Computed values

HSE06 run on CaPmReN4 (P2_1/m, monoclinic) (remark: 4f levels left out) finished: computed E_gap = 3.05 eV